formula & symmetry & system & theory & remark & result \\
\hline
Ru3Rh & Pm-3m & +1% biaxial strain in the (110) plane & PET-MAD-S 1.6 (machine-learned potential) & - & strain-induced change in total energy 4.649 meV per atom; ⟨σ$_∥$⟩ (tension positive) 5.437 GPa \\
Fe$_7$Ni & C2/m & (001) biaxial strain, ε = +2% & PET-OMat-S (machine-learned potential) & - & strain-induced change in total energy 8.937 meV per atom; ⟨σ$_∥$⟩ (tension positive) 6.081 GPa \\
CdCoO$_2$ & R$\bar{3}$m & (0001) biaxial strain, ε = +3.6% & PET-OMat-S (machine-learned potential) & - & strain-induced change in total energy 19.43 meV per atom; ⟨σ$_∥$⟩ (tension positive) 7.322 GPa \\
fluorite CaF$_2$ & - & +1.5% [110] uniaxial strain, lateral dimensions fixed & DFT-LDA & doubtful: it includes the strain energy of another functional's geometry & strain-induced change in total energy 8.510 meV per atom \\